Computed values

We ran revPBE on Fe4AsP in P4mm (+1.2% biaxial strain in the (001) plane) and found that its magnetic moment is 0.00 μ_B/atom.
We ran GGA-PBE on orthorhombic ZrTaSi₄ in F222 (on the lattice of TiTaSi4) and found that its DOS near EF (about ±0.2 eV) is 0.205 states/eV per atom.
We ran GGA-PBEsol on orthorhombic Pb₂SbVO₆ in Pmm2 and found that its DOS near EF (about ±0.2 eV) is 0.242 states/eV per atom, its spin polarization around the Fermi energy is 65.96 % and its largest local spin magnetic moment μ_spin is 0.640 μ_B.
We ran GGA-PBEsol on rhombohedral Zn₂SSe in R3m (+1.6% uniaxial strain along [0001]) and found that its cell length a is 3.872 angstrom, its c is 19.37 angstrom, its theoretical density is 4.789 g/cm^3, its nearest-neighbor distance averaged over all atoms is 2.359 angstrom, its d_min(S–first shell) is 2.332 angstrom and its d_max from S to its first coordination shell is 2.357 angstrom.
We ran GGA-PBEsol on tetragonal Zr₂GeSiO₈ in I-4 (-1% biaxial strain in the (001) plane) and found that its computed direct band gap is 4.397 eV.
When monoclinic TaNb₂VO₁₀ in Pm (+0.75% uniaxial strain along [100]) is calculated with r2SCAN+D3(BJ), the cell length a is 6.616 angstrom, the b-axis lattice constant is 3.741 angstrom, the c is 6.722 angstrom, the theoretical density is 5.766 g/cm^3, the nearest-neighbor distance averaged over all atoms is 1.817 angstrom and the d_min(Ta–first shell) is 1.810 angstrom.
When Mn3Ga (D0_3, Fm-3m) is measured, a = 5.91 Å (cubic, out-of-plane parameter, film on V (001)). When Mn3Ga (tetragonal, I4/mmm) is measured, the density is 7184 kg/m³, or 7.184 g/cm³ (300 K, from X-ray cell). We ran GGA-PBEsol on D03 Mn₃Ga and found that its cell length a is 5.703 angstrom, its theoretical density is 8.397 g/cm^3, its nearest-neighbor distance averaged over all atoms is 2.470 angstrom, its d_min(Mn–first shell) is 2.470 angstrom and its d_max from Mn to its first coordination shell is 2.470 angstrom.
We ran r²SCAN on B2 MgPd (remark: without LO-TO splitting) and found that its highest Γ-point phonon frequency is 243 cm-1.